Calculated properties

We ran LAK on r2SCAN geometries on an In atom (neighbours O at 2.07, 2.09, 2.11 and 2.18 Å; nearest metal Zn at 3.25 Å; 2.33 Å from the defect) at an O vacancy (charge +1; the missing O was bonded to 1 In, 1 Ga and 1 Zn; nearest metals Ga at 1.7 Å, In at 2.3 Å, Zn at 2.4 Å, In at 2.9 Å and Zn at 3.2 Å) in non-crystalline In–Ga–Zn oxide with [In]:[Ga]:[Zn] = 4:2:3 (remark: a learned potential made the glass; it may ionize in a larger cell; this form is never the stable one in HSE06) and found that its s-projected atomic spin population (PAW sphere) is 0.007 electrons, its p spin population ρ_p inside the atom's PAW sphere is 0.004 electrons and its l = 2 spin population in the atom's PAW augmentation sphere is 0.006 electrons.